First-principles data

CH2CH2I(ads) → C2H4(ads) + I(ads) on the Ni(111) surface was studied in RPBE//rev-vdW-DF2 (remark: not checked against measurements), where its reaction energy (each species adsorbed separately) equals -1.78 eV.
the bimolecular gas-phase exchange TaF5 + SiCl4 → TaClF4 + SiCl3F was studied in transition-state theory with Eckart tunneling on ωB97M-V//ωB97X-D3(BJ) (remark: not checked against measurements), where its log10 of the rate constant in cm³ molecule⁻¹ s⁻¹ (100 °C, high-pressure limit) equals -21.9, its log10 of the rate constant in cm³ molecule⁻¹ s⁻¹ (200 °C, high-pressure limit) equals -20.4, its log10 of the rate constant in cm³ molecule⁻¹ s⁻¹ (300 °C, high-pressure limit) equals -19.3 and its log10 of the rate constant in cm³ molecule⁻¹ s⁻¹ (400 °C, high-pressure limit) equals -18.6.
The band of the Si-H stretch of SiH3 bonded to Si (2 modes per cell) at the reacting site after the step Si2H6(g) → Si2H5* + H* (at two bonded surface atoms (bare Ge and bare Ge)) on otherwise H-saturated Si(110) surface (cell area 1.3 nm²) was studied in rev-vdW-DF2 (remark: not checked against measurements; the product may have lower forms), where its infrared intensity (per cell, field normal to the surface) equals 69 km/mol.
A Hf atom (in Cl2H3HfN2; bonded to 2 N and 2 Cl, and to 4 N of the surface) of the adsorbed product of the step N-HfCl3* + N2H4 → N-HfCl2(NHNH2)* + HCl (earlier: HfCl4 binds at N-H and loses Cl as HCl) on β-Si3N4 (0001) facet functionalized with NH2 at 6.0/nm² and NH at 6.0/nm² (adsorbed at a surface density of 0.67 × 10¹⁴ per cm²) was studied in PBEsol ΔSCF on r2SCAN+rVV10 geometries (remark: not checked against measurements; the product may have lower forms; less sure for a transition metal in a compound), where its core-level Hf 4f7/2 binding-energy shift (relative to Hf bonded to 4 Cl in gaseous HfCl4) equals -4.28 eV.
The etch step *RuO2 + *Cl → RuO2Cl(g) (the Ru is an adatom, and takes Cl from the terrace) on Ru(0001) with 4.0×10¹⁴ Cl/cm² on its terrace (1.01 nm² surface cell) was studied in r2SCAN+rVV10, where its zero-point correction to the activation barrier equals -0.01 eV.
The reaction O-H* + HfCl4 → O-HfCl3* + HCl at a full inhibitor layer of (dimethylamino)trimethylsilane (bound by SiMe3(NMe2) + H* → SiC3H9* + C2H7N; 2.8 per nm²) on Cu2O(100) with 5.6×10¹⁴ cm⁻² bridging OH (copper native oxide model) (1.43 nm² supercell) was studied in HSE06-D3(BJ)//r2SCAN+rVV10 (remark: not checked against measurements; the separated products may be too high), where its reaction energy (from the separated reactants to the separated products) equals 1.67 eV.
When Ni2 Si1 (Pnma) is measured, the work function is 4.94 eV. The (011) facet of Ni2 Si1 (No. 62) (outer planes as cut: Si2/Si2/Ni2/Ni2 at depths of 0.0/0.9/1.1/1.9 Å, axes: 5.0 × 3.7 × 7.0 Å) was studied in rev-vdW-DF2 (remark: not checked against measurements), where its work function equals 4.96 eV.
The reaction MoCl5 → MoCl4* + Cl* at a full inhibitor layer of butyl(dimethylamino)dimethylsilane (bound by SiMe2(nBu)(NMe2) → SiC8H20N* + ½ H2; 2.0 per nm²), less one molecule per cell, on bare W(110) surface (1.48 nm² supercell) was studied in r2SCAN+rVV10 (remark: not checked against measurements; other bonds change too), where its reaction energy (from the separated reactants to the adsorbed products) equals -6.99 eV.
Within r2SCAN on r2SCAN+rVV10 geometries, a surface Al atom (bonded to 6 O; 0.6 Å below the adsorbate-free surface's top heavy atom) beside intact adsorbed AlEt3 on clean α-Al2O3(0001) surface (adsorbed at a surface density of 0.73 × 10¹⁴ per cm²) (remark: at best metastable, as a reacted form is lower) is found to have a Bader charge of Al (ground state) of 2.48 e and a Bader charge of Al (with the core hole, counting its charge) of 2.90 e.
A surface Mo atom (bonded to 10 Mo, and to N of the adsorbate; 0.1 Å above the adsorbate-free surface's top heavy atom; one of 4 alike) beside the adsorbed product of the step Ti(NMe2)4 → Ti(NMe2)3* + NMe2* on pristine Mo(110) (adsorbed at a surface density of 0.89 × 10¹⁴ per cm²) was studied in PBEsol ΔSCF on r2SCAN+rVV10 geometries (remark: its lab check passed, but had no case like this; the product may have lower forms), where its core-level Mo 3d5/2 binding energy (from the Fermi level, calibrated to one measured line) equals 227.74 eV and its core-level Mo 3d5/2 binding-energy shift (relative to the substrate's own line) equals -0.15 eV.
The Cu_Si defect in sinoite (Si2N2O) (charge 0, spin 3/2, about C1 symmetry, nucleus: O with 1 Si at 1.60 Å and 1 Cu at 1.81 Å, 1.81 Å from the atom with the most spin) was studied in hybrid DFT (HSE06), where its isotropic ¹⁷O hyperfine coupling a equals -17.0 MHz, its axial ¹⁷O hyperfine coupling b (A∥ = a + 2b) equals 5.12 MHz, its quadrupole coupling eQVzz/h of ¹⁷O equals -3.98 MHz, its field-gradient asymmetry η equals 0.14, its net spin on the atom (in its Voronoi cell) equals 0.171 electrons and its net s spin on the atom (in its PAW sphere) equals 0.007 electrons.
The Ag_i defect in monoclinic HfO2 (lowest-energy structure taken separately for each charge) was studied in DD-r2SCAN (remark: not checked against measurements), where its lowest principal value of the elastic dipole (positive if it expands the crystal) (charge +1, Fermi level at the valence band top) equals 8.2 eV, its middle principal value of the elastic dipole (positive if it expands the crystal) (charge +1, Fermi level at the valence band top) equals 15.9 eV and its highest principal value of the elastic dipole (positive if it expands the crystal) (charge +1, Fermi level at the valence band top) equals 19.3 eV.
the bimolecular gas-phase exchange Rh(CH2CHCH2)3 + SiH2I2 → Rh(CH2CHCH2)2I + SiH2ICH2CHCH2 was studied in PW6B95-D3(BJ)//ωB97X-D3(BJ) (remark: not checked against measurements), where its activation enthalpy at 298 K (from separated reactants, singlet path) equals 16.9 kJ/mol.
interstitial H near the interface of Al2O3 on 4H-SiC(0001) (5.2 Å into the 4H-SiC from interface 1, the Si face, (0001), of 4H-SiC against Al2O3, bonded to 1 C + 1 Si at charge +1, bonded to 4 Si at charge -1) was studied in hybrid DFT (HSE06) (remark: one site in one model; this method missed its lab check), where its isotropic H-1 hyperfine coupling of the atom with the most spin (charge state 0) equals 976.5 MHz.
gaseous InF2(OH) (name: difluoro(hydroxo)indium) was studied in ωB97X-D3(BJ), where its Hirshfeld charge on the In atom equals 0.93 e, its least positive Hirshfeld charge on one F atom equals -0.35 e, its most positive Hirshfeld charge on one F atom equals -0.34 e and its Hirshfeld charge on the hydroxo ligand equals -0.24 e.
Within r2SCAN+rVV10, a top Si atom (originally bonded to 3 O and 1 F) carrying 1 tfac (the surface has 1 F fewer; tfac = trifluoroacetylacetonate) on α-cristobalite SiO2(101) with 4.9 F per nm² (1.63 nm² cell) is found to have a Bader charge of the Si atom of 3.36 e, a total Bader charge of the ligands of -0.82 e, an outward displacement of the Si atom of 0.17 Å, a length of the Si atom's shortest bond to the surface of 1.63 Å and a number of the Si atom's remaining bonds to the surface of 3.
An In atom (bonded to 5 O; 3.59 Å from the defect) at interstitial H (charge -1; as H on metal; nearest metals Zn at 1.7 Å, In at 1.9 Å, Zn at 2.6 Å, Zn at 3.4 Å and Ga at 3.4 Å) in InGaZnO4 in the amorphous state was studied in DFT (r2SCAN) (remark: such values missed their lab check, which had only other elements; a learned potential made the glass; usually not the lowest form at this charge), where its quadrupole coupling C_Q of ¹¹⁵In equals 117 MHz and its field-gradient asymmetry η equals 0.55.
The reaction In (adatom) + Si (top layer) → In (top layer) + Si (adatom) (an adatom's exchange into the top layer) on clean Si(001)-2×1 with −3.0% in-plane biaxial strain (2.22 nm² surface cell) was studied in transition-state theory on r2SCAN+rVV10 (remark: not checked against measurements), where its log10 of the rate constant of crossing the barrier in s⁻¹ (400 °C) equals -0.2, its log10 of the rate constant of crossing the barrier in s⁻¹ (600 °C) equals 2.9, its log10 of the rate constant of crossing the barrier in s⁻¹ (800 °C) equals 4.9 and its log10 of the rate constant of crossing the barrier in s⁻¹ (1000 °C) equals 6.2.
the formation of Zn(OH)(OOH)(H2O)2 and Ga(OH)3(H2O) from H2O2 and Zn(OH)(OGa(OH)2(H2O))(H2O)2 in aqueous solution (purely implicit solvation in pure water, undissociated molecules at 1 M) was studied in LC-ωPBE-D3(BJ)/SMD//B3LYP-D4 (remark: checked against only a few measurements), where its Gibbs energy of reaction at 25 °C equals 73.0 kJ/mol.
Within r2SCAN+rVV10, a C atom (bonded to 3 H and Al) of intact adsorbed AlMe2Cl on bare AlN(10-10) (coverage 1.08 per nm²) (remark: at best metastable, as a reacted form is lower) is found to have a shortest bond length C-H of 1.09 Å, a longest bond length C-H of 1.10 Å, a bond length C-Al of 1.94 Å and a height above the adsorbate-free surface's top heavy atom of 3.2 Å.
Within r2SCAN ΔSCF on r2SCAN+rVV10 geometries, a surface Ti atom (bonded to 7 Si, and to O and C of the adsorbate; level with the adsorbate-free surface's top heavy atom; one of 2 alike) beside intact adsorbed W(CO)6 on clean C54-TiSi2(001) (adsorbed at a surface density of 0.64 × 10¹⁴ per cm²) (remark: its lab check passed, but had no case like this; the thin slab distorts; the surface is metastable, as it has a lower form; at best metastable, as a reacted form is lower) is found to have a core-level Ti 2p3/2 binding-energy shift (relative to the substrate's own line) of 0.67 eV, an initial-state part of the Ti 2p3/2 shift (relative to the substrate's own line) of 0.85 eV and a final-state (screening) part of the Ti 2p3/2 shift (relative to the substrate's own line) of -0.18 eV.
the gas-phase reaction InMe2(OiPr) + H2O → InMe(OH)(OiPr) + CH4 was studied in ωB97M(2)//PBE0-D3(BJ) (remark: not checked against measurements), where its reaction enthalpy at 298 K equals -55.8 kJ/mol.
the reaction SiN(C(CH3)(NCH(CH3)2))(CH(CH3)2)* → iPr-amd* + Si* on Si-terminated CoSi2(111) (iPr-amd: N,N'-diisopropylacetamidinate) was studied in r2SCAN+rVV10//rev-vdW-DF2 (remark: the same calculation in rev-vdW-DF2 missed its lab check; a much lower path may exist), where its activation barrier from the adsorbed reactant equals 1.79 eV.
Hf0.5Zr0.5O2:Sc (Pca2₁, 12.5% cation-site substitution, 3.12% of O sites vacant for charge balance) (film orientation (111), biaxial strain -2%, alloy model: one Hf14Zr14Sc4O62 SQS, domain state: single, tensor axes: 1 = long axis, 3 = P direction from the fluorite reference) was studied in DFT (r2SCAN) (remark: not checked against measurements; the polar phase is strongly distorted), where its elastic constant C44 equals 62 GPa, its elastic constant C55 equals 59 GPa and its elastic constant C66 equals 86 GPa.